We ran r²SCAN on Ca$_2$Ni$_3$CuSi$_2$ [P3m1, no. 156] and found that its bulk modulus is 86 GPa.

We ran r²SCAN on VNiPt$_4$ [C2/m, no. 12] and found that its magnetisation is 0.25 T and its spin polarisation at Fermi level is -1 %.